Crystal, Symmetry, System, Functional, Remark, Result
orthorhombic CrSbZr, Pnma, -, r2SCAN meta-GGA, -, elastic-constant Debye temperature TD 332.2 K
SnGe4Se5, Immm, "+2% uniaxial strain along [001], other dimensions held", SOGGA11, -, strain energy 3.369 meV atom⁻¹; uniaxial normal stress (compression negative) 2.740 GPa
VFeCoGe, P4mm, -, DFT (PBEsol), -, lowest zone-centre optic mode frequency (negative when imaginary) 153.8 cm^-1
orthorhombic AsNO, I2_12_12_1, -, DFT-LDA, -, aggregate shear-wave velocity VS 2.529 km s⁻¹; elastic-constant Debye temperature TD 344.6 K
GeZrTi2O8, P422, -, DFT (PBEsol), -, theoretical Eg (direct) 0.552 eV
monoclinic AlBa2GeP, P2_1/m, -, PET-OMat-S (machine-learned potential), without LO-TO splitting, highest-frequency Γ mode without LO–TO splitting 432 cm^-1
monoclinic Cu2Ga4In, C2/m, -1.5% biaxial strain in the (100) plane, r2SCAN meta-GGA, -, DOS near EF (about ±0.2 eV) 0.312 states/eV per atom; average in-plane stress (tensile positive) -1.762 GPa
orthorhombic Ag4Co, Ibam, -, PET-OMat-S (machine-learned potential), without LO-TO splitting, highest-frequency Γ mode without LO–TO splitting 224 cm^-1
Y2Re2CSi2, C2/m, at 12 GPa, vdW-DF3-opt2, -, DOS near EF (about ±0.2 eV) 0.517 states/eV per atom
monoclinic C6H8Cl2N2Pt, P2/c, -, DFT (PBEsol), -, theoretical Eg (direct) 1.232 eV
tetragonal Co8Pt, I4/mmm, -0.5% uniaxial strain along [110], MEAM (force field), -, volume per atom 11.7 Å3/atom
alpha-NbPd3, -, -, TM, -, DOS near EF (about ±0.2 eV) 0.467 states/eV per atom; mean Fermi velocity ⟨vF⟩ 4.547 10⁵ m/s